DFT results

wurtzite zinc oxide, silver–nitrogen defect pair (Ag(Zn)–N(O)), charge +3, spin 1/2, about Cs symmetry by DD-PBE0 on HSE06 geometries -> N↑ − N↓ summed over all Ag atoms -0.10 electrons, N↑ − N↓ summed over all N atoms 0.80 electrons, N↑ − N↓ summed over all O atoms 0.27 electrons, N↑ − N↓ summed over all Zn atoms 0.02 electrons